[MACE-MPA-0 (machine-learned potential)] Zr3C2N (P-3m1): average volume per atom = 13 A^3/atom
[SevenNet-l3i5 (machine-learned potential)] Mg4Pb4TeS3Se4 (P1): average volume per atom = 25 A^3/atom
[GGA-PBEsol] Ga6N2P3As (Cm): average volume per atom = 17 A^3/atom
[GGA-PBEsol] Li4Ba4BiSb3 (I4mm): average volume per atom = 30 A^3/atom
[GGA-PBEsol] Cd3Al2GaBi3Te3 (Cm): average volume per atom = 33 A^3/atom
[mBEEF] CsCd2BO3Cl2 (R32): average volume per atom = 28 A^3/atom
[r²SCAN] Zn2SnAs3 (Cc): average volume per atom = 24 A^3/atom
[HSE] Sr4Li3AgTe4F4 (I-42m): average volume per atom = 22 A^3/atom
[HSE] NaZn2GaO4 (I-42m): average volume per atom = 12 A^3/atom
[SCAN] ordered MgSe0.75S0.25 (P-43m): average volume per atom = 25 A^3/atom
[BEEF-vdW] TiZrO (P3m1): average volume per atom = 14 A^3/atom
[r²SCAN] Ag3ZrSe4 (Fmm2): average volume per atom = 27 A^3/atom
[Stillinger-Weber (force field)] CdHg3ZnSe5 (Imm2): average volume per atom = 27 A^3/atom
[SevenNet-0 (machine-learned potential)] La3IrAu (Cmcm): average volume per atom = 30 A^3/atom
[r²SCAN] HfCoGe (Pnma): average volume per atom = 15 A^3/atom
[EAM (force field)] Ta5W3 (P4/mmm): average volume per atom = 17 A^3/atom